Simulation summary

ScZrRuCo (P4mm), (110) surface, 6.7 Å film by hybrid DFT (HSE06) (remark: doubtful: it includes the strain energy of another functional's geometry) => surface energy 2.20 J m⁻²
monoclinic Ru$_2$Zr$_3$Si$_4$(010) surface (#12), slab thickness = 6.0 Å by DFT-PBEsol => surface energy 2.25 J m⁻²